When a neutral Sn vacancy in Ag2InSn (space group P4/mmm) (32-atom cell, from the pure elements) is calculated with PBEsol (remark: doubtful), the formation enthalpy is 0.43 eV.
We ran PBEsol on a V_H^{0} center (site 2 of 2) in LaZnKH6 (space group P3m1, trigonal) (54-atom supercell, elemental reference states) and found that its formation enthalpy is 1.08 eV.
We ran r2SCAN on a neutral Ti vacancy in TiSiO4 (space group Pnc2) (24-atom cell, from the pure elements) (remark: doubtful: it includes the strain energy of another functional's geometry) and found that its formation enthalpy is 15.21 eV.
When a V_Pb^{0} center in galena (lead sulfide) (space group Fm-3m, cubic) (sulfur-rich, 32 atoms/cell) is calculated with optB86b-vdW (remark: doubtful: it includes the strain energy of another functional's geometry), the formation enthalpy is 1.48 eV.
When a V_In^{0} center (next to 4 P) in Ga3In3P5As (space group P3m1, trigonal) (36-atom supercell, elemental reference states) is calculated with PET-OMAD-S+D3(BJ) (machine-learned potential), the formation enthalpy is 3.59 eV.
We ran WC on a V_Zr^{0} center in HZO (space group I41/a, tetragonal) (24-atom supercell, elemental reference states) (remark: doubtful: it includes the strain energy of another functional's geometry) and found that its formation enthalpy is 16.70 eV.
When a neutral Se-on-Mo antisite (site 2 of 3) in Mo2SSe3 (space group P-6m2) (36-atom cell, from the pure elements) is calculated with LDA (remark: doubtful: it includes the strain energy of another functional's geometry), the formation enthalpy is 4.89 eV.
We ran r2SCAN on a V_Ga^{0} center in GaScMgO4 (space group Imma, orthorhombic) (28-atom supercell, elemental reference states) and found that its formation enthalpy is 9.25 eV.
We ran LDA on a neutral S-on-Ta antisite (next to 6 S) in WTaS3Se (space group P3m1) (36-atom cell, from the pure elements) (remark: doubtful: it includes the strain energy of another functional's geometry) and found that its formation enthalpy is 5.16 eV.
When a V_O^{0} center (site 1 of 2) in Ga2InAlO6 (space group R3, rhombohedral) (40-atom supercell, elemental reference states) is calculated with SevenNet-0+D3(BJ) (machine-learned potential), the formation enthalpy is 4.39 eV.
When a S_Se^{0} center in Zn3SSeTe (space group P3m1, trigonal) (24-atom supercell, elemental reference states) is calculated with PET-OMat-S (machine-learned potential), the formation enthalpy is -0.10 eV.
When a V_O^{0} center (site 1 of 6) in monoclinic tungsten trioxide (space group P21/c, monoclinic) (oxygen-rich, 32 atoms/cell) is calculated with PBEsol, the formation enthalpy is 4.25 eV.
We ran rev-vdW-DF2 on a V_Nb^{0} center in MoNbC2 (space group P-3m1, trigonal) (36-atom supercell, elemental reference states) (remark: doubtful: it includes the strain energy of another functional's geometry) and found that its formation enthalpy is 4.66 eV.
When a V_Te^{0} center in manganese telluride (space group P-3m1, trigonal) (manganese-rich, 36 atoms/cell) is calculated with MACE-MPA-0 (machine-learned potential), the formation enthalpy is 1.69 eV.
We ran r2SCAN on a neutral Al vacancy (site 2 of 3) in InAlPAs (space group Pm) (24-atom cell, from the pure elements) (remark: doubtful: it includes the strain energy of another functional's geometry) and found that its formation enthalpy is 4.85 eV.
We ran PBEsol on a V_Ni^{0} center in Al4NiCoRu2 (space group R-3m, rhombohedral) (32-atom supercell, elemental reference states) and found that its formation enthalpy is 2.21 eV.
When a V_Se^{0} center in Zr2S3Se (space group P3m1, trigonal) (24-atom supercell, elemental reference states) is calculated with SevenNet-0+D3(BJ) (machine-learned potential), the formation enthalpy is 2.55 eV.
When a V_S^{0} center (site 3 of 3) in WNbS3Se (space group P3m1, trigonal) (24-atom supercell, elemental reference states) is calculated with PBE (remark: doubtful: it includes the strain energy of another functional's geometry), the formation enthalpy is 3.32 eV.
When a neutral Li interstitial in wurtzite InN (space group P63mc) (36-atom cell, N-rich) is calculated with PET-OMat-S (machine-learned potential), the formation enthalpy is -0.07 eV.
When a neutral H interstitial in HfO2 (space group Pca21) (24-atom cell, Hf-rich) is calculated with TPSS (remark: doubtful: it includes the strain energy of another functional's geometry), the formation enthalpy is 3.08 eV.
When a Be_Si^{0} center in chalcopyrite beryllium silicon nitride (space group I-42d, tetragonal) (32-atom supercell, elemental reference states) is calculated with PBEsol, the formation enthalpy is 4.98 eV.
When a V_N^{0} center (site 2 of 3) in Sc4YN5 (space group R-3m, rhombohedral) (30-atom supercell, elemental reference states) is calculated with PBEsol (remark: doubtful), the formation enthalpy is 3.35 eV.
We ran PBE on a Te_Pt^{0} center in platinum ditelluride (space group P-3m1, trigonal) (tellurium-rich, 27 atoms/cell) (remark: doubtful) and found that its formation enthalpy is 0.81 eV.
When a Ti_Ga^{0} center (site 2 of 2) in D022-Ga3Ti (titanium-rich, 36 atoms/cell) is calculated with PET-OMat-S (machine-learned potential), the formation enthalpy is -0.61 eV.
When a C_N^{0} center (site 2 of 3) in Zr6CN5 (space group P2/m, monoclinic) (24-atom supercell, elemental reference states) is calculated with r2SCAN (remark: doubtful: it includes the strain energy of another functional's geometry), the formation enthalpy is 1.62 eV.
We ran PBE on a v_Nb^{0} center in NbVC2 (space group P-6m2, hexagonal) (36-atom supercell, elemental reference states) (remark: doubtful: it includes the strain energy of another functional's geometry) and found that its formation enthalpy is 3.56 eV.
When a neutral La vacancy in MgLaGa (space group P31m) (27-atom cell, from the pure elements) is calculated with r2SCAN, the formation enthalpy is 3.18 eV.
We ran MACE-MPA-0 (machine-learned potential) on a S_W^{0} center in a sheet of W2MoReS8 (36-atom supercell, elemental reference states) and found that its formation enthalpy is 4.61 eV.
We ran PBE on a neutral Cd vacancy (site 1 of 4) in MgCd4STe4 (space group Cm) (30-atom cell, from the pure elements) (remark: doubtful) and found that its formation enthalpy is 2.84 eV.
We ran PBEsol on a V_Al^{0} center (site 6 of 6) in Al12WNbTa2 (space group Pmmm, orthorhombic) (32-atom supercell, elemental reference states) and found that its formation enthalpy is 2.11 eV.
When a V_Ga^{0} center (5-fold site) in Al2Ga2Sr (space group Imm2, orthorhombic) (25-atom supercell, elemental reference states) is calculated with PBEsol, the formation enthalpy is 1.19 eV.
We ran PBE+rVV10L on a neutral H interstitial in TeSe (space group C2) (36-atom cell, Se-rich) (remark: doubtful: it includes the strain energy of another functional's geometry) and found that its formation enthalpy is 0.71 eV.